DFT results

ThNCl in P4/nmm / r2SCAN / formation energy per atom -2.44 eV/atom
La₂TeF₄ in R-3m / r2SCAN / formation energy per atom -3.90 eV/atom
K₂NbO₄H in Cm / r2SCAN / formation energy per atom -2.27 eV/atom
MAX-phase V₂GeC / r2SCAN / formation energy per atom -0.54 eV/atom
TaWO₆H in Cm / r2SCAN+rVV10 / formation energy per atom -2.40 eV/atom
CaH in P4/nmm / r2SCAN+rVV10 / formation energy per atom -0.50 eV/atom
HfTh₂Ge₂ in P4/mbm / r2SCAN / formation energy per atom -0.68 eV/atom
BN in P-6m2 / HSE06 / formation energy per atom -1.33 eV/atom [observed: BN (phase not stated): formation enthalpy = -254.1 kJ/mol, or -1.317 eV/atom (298 K)]
Y₂TeF₄ in R-3m / r2SCAN / formation energy per atom -3.77 eV/atom
Y₂BaS₄ in Pnma / r2SCAN / formation energy per atom -2.49 eV/atom
ScCuS₂ in P3m1 / HSE06 / formation energy per atom -1.49 eV/atom
ordered NbOI₀.₅Br₁.₅ in P1 / r2SCAN+D4 / formation energy per atom -1.71 eV/atom